Simulation summary

| formula | symmetry | system | theory | remark | result |
|---|---|---|---|---|---|
| MoRu5Co | P3m1 | Cu substituting for Ru (site 4 of 10), 3.33% Cu | DFT (PBEsol) | doubtful | net μ_spin per cell 3.628 μB |
| Pt₃Cu₄Pb | P1̄, No. 2 | - | SevenNet-l3i5 (machine-learned potential) | - | volume per atom 15.0 Å3/atom |
| IrAl₃ | Pnma, No. 62 | germanium at the aluminum position (GeAl) (site 1 of 2), 1 in 24 | DFT (PBEsol) | - | near-Fermi-level density of states (DOS, window half-width ≈ 0.4 eV) 0.277 states/eV per atom |
| NbSn₂PtS₈ | P2/m, No. 10 | - | rVV10 | - | ΔH_f -0.59 eV/atom |
| Li2AgMnCl6 | P1 | - | r2SCAN meta-GGA | - | lattice parameter a 6.271 Å; length of lattice vector b 6.351 Å; unit-cell edge length c 6.808 Å |
| Ga₅Al₂As₅Sb₂ | P1, No. 1 | neutral arsenic self-interstitial (Asᵢ), 28-atom cell, from the pure elements | r2SCAN+D3(BJ) | doubtful: it includes the strain energy of another functional's geometry | formation enthalpy 2.91 eV |
| Nb₃SBr₇ | P3m1, No. 156 | - | HSE12s | - | theoretical smallest valence-to-conduction band gap at the same k-point 1.604 eV |
| Hf₄AlC₃ | P6₃/mmc, No. 194 | - | PET-OMat-S (machine-learned potential) | - | elastic tensor component C44 116.2 GPa; Poisson's ratio (Voigt–Reuss–Hill average) 0.207 |